First-principles data

Within r2SCAN meta-GGA, a Cl-for-C substitution (Cl_C) in C1 Lu3 Tl1 [#221] (1 in 8) is found to have a substitution energy of 0.29 eV.
Within PBEsol+DMFT, neutral interstitial Cu (Cu_i) in Ag1 F4 Na1 O4 V2 [#13] (48-atom cell) is found to have a largest lasting moment of a d shell in the paramagnet of 0.688 μB and a largest instantaneous moment of a d shell of 1.550 μB.
Within r2SCAN meta-GGA, Cd1 S6 Sn5 [#12] is found to have an electron effective mass of 0.21 m_e.
Al1 As2 S8 Sc1 [#81] was studied in r2SCAN meta-GGA (remark: doubtful), where its hole mass (harmonic mean over directions) equals 2.275 m_e.
Within PBEsol+DMFT, Br substituting for O (2-fold site) in palmierite-type Ba3Nb2O8 [R-3m] (1 in 16) is found to have a largest lasting moment of a d shell in the paramagnet of 0.849 μB and a largest instantaneous moment of a d shell of 1.531 μB.
Within PET-OMat-S+D3(BJ) (machine-learned potential), a neutral Al-on-As antisite in GaAl3P2As2 [P-4m2] (32-atom cell, from the pure elements) is found to have a formation energy of 3.57 eV.
Within DFT (PBEsol), Al6 Co5 Ru1 [#65] is found to have a density of states within about 0.4 eV of the Fermi level of 0.364 states/eV per atom.
Within HSE06 hybrid DFT, Zr2CoNi3Ge3 [Amm2] is found to have a theoretical band gap of 0.00 eV.